Simulation summary

Crystal	Symmetry	Case	Functional	Remark	Result
adsorbate-free Mo(110)	-	band of the antisymmetric Mo-N stretch of NH bonded to two Mo and N (mixed with the skeletal bend at NH bonded to two Mo and N; Mo-N stretch of NH2 bonded to Mo and N; one mode per cell) at the reacting site after the step N2H4 → NHNH2* + H* (N2H4 dissociates at a bond to H), 1.1 nm² surface cell	rev-vdW-DF2	not checked against measurements; the product may have lower forms	infrared intensity (per cell, field normal to the surface) 0.1 km/mol
wurtzite GaN	-	N_i-Sc_Ga, charge +1, spin 1, about Cs symmetry, nucleus: Ga with 4 N at 1.90 to 1.98 Å, 2.71 Å from the atom with the most spin, mean of 2 alike	r2SCAN on HSE06 geometries	the isotropic part lacks core polarization; in a test radical the isotropic part was over 25% off the all-electron value	isotropic ⁶⁹Ga hyperfine coupling a 63.5 MHz; axial ⁶⁹Ga hyperfine coupling b (A∥ = a + 2b) 11.6 MHz
thermal ALD of Ti5Si3 on Si/Ti-terminated Ti5Si3(0001) from Ti(N(CH3)2)2Cl2, then Si2Cl6, then H2	-	doses: 10 Pa for 2 s then 100 Pa for 10 s then 100 Pa for 10 s, with 5 s purges	a mean-field microkinetic model on RPBE//rev-vdW-DF2 (worse than guessing on published processes)	this model missed its lab check; growth from the precursor alone may be false; the model has no sink for the precursor's carbon, so any that stays limits growth; some by-products' volatility is assumed; no growth of Ti5Si3; that may be false, as this functional puts deposition too far uphill; the precursor alone deposits more if its residues can form a compound; not yet steady	net Si growth per cycle (400 °C) -0.049 atoms/nm²; net Ti growth per cycle (400 °C) -0.088 atoms/nm²
the reaction SiH3Cl* → SiH2Cl* + H* on Si-terminated tetragonal WSi2(112) precovered with 6.4 Br per nm²	-	1.24 nm² cell	rev-vdW-DF2	this method missed its lab check on clean surfaces' barriers; the layer has a lower arrangement that the search missed; the surface itself rearranges; the layer rearranges into a higher form than its reference, and a lower one may exist; the clean surface's value is doubtful; it binds differently on the clean surface	energy of the transition state less that on the clean surface, both relative to the gas 0.93 eV
non-crystalline In-Ga oxide of metal composition In:Ga = 2:1	-	O atom (neighbours Ga at 1.85 Å (which has 4 O), Ga at 1.86 Å (4 O), In at 2.21 Å (4 O)), undefected host, quenched structure no. 1, broadening width 1 eV, energies corrected to reproduce the experimental peak in ZnO	r2SCAN with half a core hole	such values missed their lab check; a learned potential made the glass	onset of the O K-edge absorption (where the cross-section reaches 0.25 Mb) 532.53 eV; centroid of the O K-edge absorption (over 528 to 548 eV) 538.90 eV; peak energy of the O K-edge absorption (1st of 3 peaks) 535.2 eV; peak energy of the O K-edge absorption (2nd of 3 peaks) 537.4 eV; peak energy of the O K-edge absorption (3rd of 3 peaks) 544.5 eV
a-In–Ga–Zn–O with cation ratio In:Ga:Zn = 5:1:3	-	O atom (neighbours Zn at 1.99 Å (which has 3 O), In at 2.13 Å (5 O), In at 2.25 Å (6 O), In at 2.41 Å (5 O); 2.51 Å from the defect) at an O vacancy (charge 0; the missing O was bonded to 2 In and 2 Zn; nearest metals Zn at 1.6 Å, Zn at 1.7 Å, In at 2.0 Å, In at 2.3 Å and Ga at 3.3 Å), spectrum broadened by 1 eV, photon energies calibrated using the experimental ZnO peak	LAK with a full core hole on r2SCAN geometries	not checked against measurements; a learned potential made the glass; the structure isn't a minimum in HSE06	peak cross-section of the O K-edge absorption (1st of 2 peaks) 0.72 Mb; peak cross-section of the O K-edge absorption (2nd of 2 peaks) 0.89 Mb
β phase of the c(4×4) reconstruction of clean AlAs(001)	-	reaction PH3(g) → PH2* + H* (dissociative adsorption) at the two atoms of one dimer (bare As and bare As), centre dimer within its dimer block, A = 1.28 nm²	r2SCAN+rVV10	-	P-As distance at the transition state (a bond that the reaction forms) 2.55 Å; H-As distance at the transition state (a bond that the reaction forms) 1.66 Å; P-H distance at the transition state (a bond that the reaction breaks) 1.90 Å; lower bound on the transition state's imaginary frequency 742 cm-1
3C-SiC	F-43m	Mg_Si, 3C polytype, charge +1, spin 3/2, about Td symmetry, nucleus: Si with 4 C at 1.88 to 1.89 Å, 3.58 Å from the atom with the most spin, mean of 6 alike	DD-PBE0 on HSE06 geometries	-	net spin on the atom (in its Voronoi cell) 0.000 electrons